First-principles data

1. hydroxylated MgO(111) substrate with 13.1 × 10¹⁴ bridging OH groups/cm², surface Mg atom (bonded to 5 O, and to F of the adsorbate; 1.1 Å below the adsorbate-free surface's top heavy atom; Mg-O 1.99 to 2.16 Å, Mg-adsorbate F 1.96 Å) beside reacted WF6 (split into F5OW (with O from the slab, with no bond to the surface) and F (on Mg)), surface coverage 1.09 nm⁻²: PBEsol ΔSCF on r2SCAN+rVV10 geometries (remark: its lab check passed, but had no case like this; its calibration, in a metal, may not carry over; other products may be lower) core-level Mg 2p3/2 binding energy (from the vacuum level of the adsorbate-free surface, calibrated to one measured line) 51.72 eV
2. reaction Cu(hfac)2(g) + [AlI3]2(g) + 21/2 H2(g) → CuAl(s) + Al(hfac)I2(g) + CH3CCH(g) + C2H4(g) + 2 H2O(g) + 6 HF(g) + 4 HI(g), hfac: hexafluoroacetylacetonate: optB88-vdW//rev-vdW-DF2 (remark: this method missed its lab check, putting depositions too far uphill) electronic reaction energy -0.79 eV, reaction free energy with each gas at 1 bar (200 °C) -2.73 eV, reaction free energy with each gas at 1 bar (300 °C) -3.34 eV, reaction free energy with each gas at 1 bar (400 °C) -3.91 eV
3. O-deficient site (V_O) with 2 H added, close to the a-La₂O₃/a-SiO₂ interface, 1.8 Å deep in a-La₂O₃, measured from interface 1: HISS (remark: one site in one model; the defect moves or rebonds away from this site; a lower structure may be missing; includes a wider rearrangement of the stack; not checked against measurements) binding energy (positive if bound) relative to 2 free H atoms (charge +2 before and after) 5.03 eV
4. amorphous oxide of In and Zn in the atomic ratio 1:5, Zn atom (neighbours O at 1.89 and 1.98 Å; H at 1.66 and 1.80 Å; nearest metal Zn at 2.72 Å; 1.66 Å from the defect) at an O vacancy holding two H (charge 0; as two H on metals; the missing O was bonded to 4 Zn; nearest metals Zn at 1.7 Å, Zn at 2.0 Å, Zn at 2.1 Å, Zn at 2.6 Å and In at 3.1 Å): LAK on r2SCAN geometries (remark: such values missed their lab check; a learned potential made the glass) quadrupole coupling C_Q of ⁶⁷Zn -27.3 MHz, field-gradient asymmetry η 0.89